Calculated properties

MgAgAs-type LuNiSb, (331) facet, spin polarisation off by r²SCAN (remark: may be polar) -> γ<sub>surf</sub> 1.6 J/m²
SrPbLuTaO6 (P21), gap: HSE06, wavelength: 193, period: 100, width: 30, height: 150 by Meep, on r²SCAN with the gap of HSE06 -> extinction ratio of the wire grid at 193 nm 36.5 dB, pass-axis transmittance of the wire grid at 193 nm 22 %
SrCdSn<sub>2</sub>O<sub>6</sub> (R3) by DD-r²SCANH with spin-orbit coupling -> calculated band gap 4.5 eV
Ir2Cu3 (R-3m), (01-15) surface by GGA-PBEsol -> γ<sub>surf</sub> 2.1 J/m²
LaZnON (R3m) by HSE -> calculated direct gap E<sub>g</sub>^dir 3.58 eV, crystal density 5.12 g/cc, decomposition energy (negative if stable) 179 meV per atom
HgAl<sub>2</sub>SnP<sub>4</sub> (I-4), temperature: 300, grain: 50 by HSE -> BTE-calculated κ<sub>latt</sub> in the direction of easiest heat flow at 300 K (DFT-HSE06) 9.80 W/mK, HSE06-BTE average κ<sub>lat</sub> at 300 K with no isotope scattering 9.78 W/mK, 4-phonon scattering normalised by total scattering for heat-transporting modes at 300 K (phonon Boltzmann equation, HSE06 hybrid DFT) 15.7 %, phonon MFP at 50% of cumulative κ<sub>L</sub> at 300 K from the HSE06 Boltzmann transport equation 508.7 nm, lattice thermal conductivity along the a axis at 300 K from the Boltzmann transport equation with HSE06 9.80 W/mK, HSE06 phonon thermal conductivity in the b direction at 300 K from Boltzmann transport theory 9.80 W/mK
Bi<sub>4</sub>As<sub>4</sub>O<sub>11</sub>S (P1) by r²SCAN+D4 (remark: without LO-TO splitting) -> highest optical phonon frequency at Γ 724 1/cm
Na<sub>7</sub>Ca<sub>2</sub>Pd (P4/mmm) by r²SCAN, from the optical spectrum -> Drude plasma frequency 4.58 eV